| Formula | Space group | Case | Method | Result |
|---|---|---|---|---|
| PbIn | R-3m | - | GGA-PBEsol | N(E) within ~0.2 eV of EF 0.448 states/eV per atom; Fermi-surface average of vF 12.19 10⁵ m/s |
| trigonal MoHfCN | P3m1 | biaxially strained by -3% in the (0001) plane, cell otherwise fixed | GGA-PBEsol | mean nearest-neighbor separation 2.159 angstrom; distance from molybdenum to the closest atom in its first coordination shell 2.119 angstrom; maximum distance from Mo to its first-shell neighbors 2.139 angstrom |
| Hg2SeTe | R3m | - | PET-OMAD-S (machine-learned potential) | volume per atom 31.7 Å³ per atom |
| R-phase bismuth iron oxide | - | under biaxial strain of +3.6% in the (0001) plane | MACE-MPA-0 (machine-learned potential) | ΔE vs. the undeformed cell 28.86 meV/atom; avg. in-plane stress (+ = tension) 9.333 GPa |
| orthorhombic VTi2ZrSi4 | Pmm2 | at a pressure of 16 GPa | GGA-PBE | volume per atom 13.7 Å³ per atom |
| tetragonal NiCoFe2 | P4mm | - | MEAM (force field) | B0 194 GPa |
| AlBP2 | P3m1 | -1% biaxial strain in the (0001) plane | PET-OMat-S (machine-learned potential) | ΔE vs. the undeformed cell 1.870 meV/atom; avg. in-plane stress (+ = tension) -1.836 GPa |
| orthorhombic VTlMgO4 | Pnma | - | PBE+U | magnetization M 0.00 Bohr magnetons per atom |